First-principles data

| formula | functional | remark | adatom adsorption energy at the lower step edge, referenced to the isolated atom (negative if bound) [eV] |
|---|---|---|---|
| isolated Ag adatom on Hf(0001) at an A step (square microfacet) | DFT (PBEsol) | the same calculation in r2SCAN+rVV10 missed its lab check on metal adatoms | -3.744 |
| single Al adatom at a close-packed step on vicinal Ag(100) | RPBE | the same calculation in r2SCAN+rVV10 missed its lab check on metal adatoms | -2.852 |
| single Al adatom at an A-type step on Al(111) with Sb in every other edge site | r2SCAN+rVV10 | this method missed its lab check on metal adatoms; the adatom is metastable, as it's lower once it enters or rearranges the surface; the added element's arrangement is assumed | -3.344 |
| isolated Co adatom on Ir(111) at an A step (square microfacet) | r2SCAN+rVV10 | this method missed its lab check on metal adatoms | -5.321 |
| single Cu adatom at a close-packed step on vicinal Ni(100) | RPBE | the same calculation in r2SCAN+rVV10 missed its lab check on metal adatoms | -3.100 |
| single Zn adatom at a close-packed step on vicinal V(110) | r2SCAN+rVV10 | this method missed its lab check on metal adatoms | -2.083 |
| isolated Ta adatom on Cu(111) at an A step (square microfacet) | r2SCAN+rVV10 | this method missed its lab check on metal adatoms; the adatom is metastable, as it's lower once it enters or rearranges the surface; functionals disagree on its spin | -5.446 |
| isolated Rh adatom on Pd(111) at an A step (square microfacet) | r2SCAN+rVV10 | this method missed its lab check on metal adatoms; the adatom is metastable, as it's lower once it enters or rearranges the surface; the slab's magnetism may be an artefact | -4.772 |
| Ir/Re(0001) (single adatom, B step, triangular microfacet) | r2SCAN+rVV10 | this method missed its lab check on metal adatoms | -7.576 |
| a single Pt adatom at a B step (with a triangular microfacet) of Os(0001) | r2SCAN+rVV10 | this method missed its lab check on metal adatoms | -6.498 |
| Ta/Ru(0001) (single adatom, B step, triangular microfacet) | RPBE | the same calculation in r2SCAN+rVV10 missed its lab check on metal adatoms | -7.656 |
| isolated Ir adatom on Pt(111) at an A step (square microfacet) | RPBE | the same calculation in r2SCAN+rVV10 missed its lab check on metal adatoms; functionals disagree on its spin | -5.275 |